the breakup of the free negative ion ZrS⁻ into atomic zirconium and S⁻ was studied in ωB97M-V//ωB97X-D3(BJ) (remark: not checked against measurements; an atom's spin-orbit lowering may be too small), where its dissociation energy at 0 K equals 4.73 eV.
the gas-phase unimolecular decomposition of the WH₂F₃ cation to WH₂F₂ + F⁺ was studied in ωB97M-V//ωB97X-D3(BJ) (remark: not checked against measurements; a ground state's spin is unsure), where its dissociation energy at 0 K equals 13.46 eV.